Calculated properties

When the aqueous conversion of [Fe(C2H6NO)(H2O)4]²⁺ (octahedral, sextet, ligand bound by 1 alcohol O and 1 amine N) to [Fe(C2H7NO)(OH)(H2O)4]²⁺ (octahedral, sextet, ligand bound by 1 alcohol O, protonated at amine N) (balanced by liquid water; ligand, in any protonation state: ethanolamine) is calculated with ωB97M-V/SMD//B3LYP-D4 with no outer waters (remark: not checked against measurements), the change in standard Gibbs free energy at 25 °C is -0.6 kJ mol⁻¹.
When an In atom (neighbours O at 2.04, 2.11, 2.13, 2.27 and 2.35 Å; nearest metal Zn at 2.83 Å; 4.79 Å from the defect) at an O vacancy (charge +1; the missing O was bonded to 2 Ga and 2 Zn; nearest metals Ga at 1.7 Å, Zn at 2.1 Å, Zn at 2.3 Å, Ga at 2.6 Å and Zn at 3.5 Å) in amorphous InGaZnO4 of low density (5.24 g/cm³) is calculated with HSE06 on r2SCAN geometries (remark: a learned potential made the glass; the structure isn't a minimum in HSE06; this form is never the stable one in HSE06), the local s spin magnetization inside the PAW sphere is 0.003 electrons, the p component of the local spin magnetization in the PAW sphere is 0.001 electrons and the atomic d spin population ρ_d within the PAW radius is 0.000 electrons.
We ran scalar-relativistic MP2 on an isolated neutral Mg–Pd atom pair (lowest state found, head-on (180° c.m. scattering), c.m. energies) (remark: not checked against measurements) and found that its classical turning point at 1 eV is 1.774 Å, its classical turning point at 3 eV is 1.661 Å, its classical turning point at 10 eV is 1.463 Å, its classical turning point at 30 eV is 1.242 Å, its classical turning point at 100 eV is 0.986 Å and its classical turning point at 300 eV is 0.740 Å.
We ran r2SCAN+rVV10//rev-vdW-DF2 on CO₂_ad → CO_ad + O_ad on δ-Ni₂Si (100) (Ni-terminated, axes b < a < c) (remark: not checked against measurements) and found that its ΔE_r (each adsorbed species calculated separately) is -0.96 eV.
We ran LDA on a 3-layer stack of GaS in AbbA BaaB AbbA stacking (stacking order: bottom → top, anions: uppercase) (remark: not checked against measurements) and found that its separation of the closest atomic planes of layers 1 and 2 (numbered bottom to top) is 3.055 Å and its separation of the closest atomic planes of layers 2 and 3 (numbered bottom to top) is 3.055 Å.
We ran optB88-vdW on rev-vdW-DF2 geometries on an ordered monolayer of the alcohol C8H18O (R-OH → RO* + ½ H2, R = octyl) on bare Cu(111) substrate (grafting density 3.64 molecules/nm², 1 per simulation cell) (remark: this kind of calculation missed its lab check; such changes were mostly too negative; noisy by about 0.05 eV) and found that its change in work function after coating (Δφ) is -1.44 eV.
When perovskite BaTiO3 with 2 interstitial H and 1 Ba vacancy in 8 formula units (lowest arrangement found, stress-free, space group P1, pseudocubic axes a ≤ b ≤ c) is calculated with PBEsol on r2SCAN+rVV10 geometries (remark: not checked against measurements), the avg. Ba Born effective charge (BEC, aa component) is 2.71 e, the average Born effective charge of Ba along the b axis is 2.80 e, the average c-axis Born charge of barium is 2.81 e, the avg. Ti Born effective charge (BEC, aa component) is 6.52 e, the average Born effective charge of Ti along the b axis is 5.73 e and the average c-axis Born charge of titanium is 5.63 e.
We ran ωB97M-V//ωB97X-D3(BJ) on gaseous LaCl (name: lanthanum monochloride) (remark: not checked against measurements; a ground state's spin is unsure; spin-contaminated) and found that its adiabatic ionization energy is 5.62 eV, its electron affinity (vertical) is 0.81 eV and its AEA is 0.89 eV.
We ran scalar-relativistic PBE0 on an isolated neutral Al–Au atom pair (lowest electronic state found, relative to the separated-atom limit) (remark: not checked against measurements) and found that its energy relative to the separated atoms at R = 0.6 Å is 833.0 eV, its energy relative to the separated atoms at R = 0.7 Å is 494.1 eV, its energy relative to the separated atoms at R = 0.8 Å is 306.2 eV, its energy relative to the separated atoms at R = 0.9 Å is 194.0 eV, its energy relative to the separated atoms at R = 1 Å is 123.0 eV and its energy relative to the separated atoms at R = 1.1 Å is 77.58 eV.
We ran HSE06-D3(BJ)//r2SCAN+rVV10 on tetrakis(dimethylamido)molybdenum adsorbed on a full inhibitor layer of (dimethylamino)trimethylsilane (bound by SiMe3(NMe2) + H* → SiC3H9* + C2H7N; 2.8 per nm²) on a-SiO₂ (4.1 OH/nm²) (1.45 nm² periodic slab model) (remark: not checked against measurements; one patch of a glass that a learned potential made; the slab has a lower form) and found that its adsorption energy for molecular (undissociated) adsorption, negative if favorable is -0.58 eV.
When interstitial H in amorphous In-Ga-Zn oxide (In:Ga:Zn = 4:1:1) (174-atom sample no. 4) is calculated with DD-PBE0 (remark: a learned potential made the glass; not checked against measurements), the level depth E_C − ε(+1/-1) with each charge at its own most stable site (charge -1 limited to the hydride form) is -0.82 eV and the depth of the thermodynamic transition level ε(+1/-1) below the CBM, using the most stable site for each charge is -0.58 eV.
When the reaction HfCl* + F* + SiCl4(g) → HfCl2* + SiFCl3(g) at the added Hf atom (originally bonded to 6 F) on HfF₄(100) carrying one additional HfF₄ formula unit (in-plane supercell area: 1.52 nm2) is calculated with rev-vdW-DF2//r2SCAN+rVV10 (remark: not checked against measurements), the reaction energy of the ligand's uptake is -0.10 eV.